Calculated properties

When CaIrO3-type magnesium metagermanate (-1% biaxial strain in the (100) plane) is calculated with DFT (r2SCAN), the maximum first-shell Ge–neighbour separation r_max is 1.910 Å and the out-of-plane strain ε_⊥ for the (100) orientation is 0.247 %. When orthorhombic copper germanium selenide in Imm2, No. 44 (+1.5% uniaxial strain along [010]) is calculated with DFT (r2SCAN), the maximum first-shell Ge–neighbour separation r_max is 2.506 Å and the average strain perpendicular to the loading direction is -0.441 %. We ran DFT (r2SCAN) on W₂Si₃Ge in Amm2, No. 38 and found that its maximum first-shell Ge–neighbour separation r_max is 2.662 Å. When TiMoGe in Pnma, No. 62 (+2% uniaxial strain along [010]) is calculated with DFT (r2SCAN), the maximum first-shell Ge–neighbour separation r_max is 2.818 Å and the average strain perpendicular to the loading direction is -0.632 %. When SnGe2SiO8 in Cmmm (-0.8% uniaxial strain along [010]) is calculated with DFT (r2SCAN), the maximum first-shell Ge–neighbour separation r_max is 1.908 Å and the average strain perpendicular to the loading direction is 0.090 %. When TiSi2-type titanium digermanide (+3% uniaxial strain along [010]) is calculated with DFT (r2SCAN), the maximum first-shell Ge–neighbour separation r_max is 3.001 Å and the average strain perpendicular to the loading direction is -0.245 %. We ran DFT (r2SCAN) on PbGe₄O₉ (lead tetragermanate) in C2, No. 5 (+1.2% uniaxial strain along [100]) and found that its maximum first-shell Ge–neighbour separation r_max is 1.937 Å and its average strain perpendicular to the loading direction is -0.344 %. We ran DFT (r2SCAN) on PbGe2Si5 in Pmm2 (at 4 GPa) and found that its maximum first-shell Ge–neighbour separation r_max is 2.388 Å and its change in cell volume is -4.618 %.